DFT results

Task: estimate the r2SCAN on r2SCAN+rVV10 geometries result for an O atom (in C9H17N2O3Zr; bonded to O and C; accepting an H bond from O) of the adsorbed product of the step O-Zr(C5H5)(NMe2)2* + O3 → O-Zr(C5H5)(NMe2)(NMeCH2-OOOH)* (earlier: ZrCp(NMe2)3 binds at O-H and loses NMe2 as HNMe2) on α-cristobalite SiO2(101) with 4.9 single silanols per nm² (coverage 0.61 per nm²) (remark: the product may have lower forms; less sure, as electrons probably drifted into a level that the hole pulls down).
Answer: Bader charge of O (with the core hole, counting its charge) -0.32 e and adsorbate's gain of Bader electrons with the core hole (which overstates the charge transfer) 0.10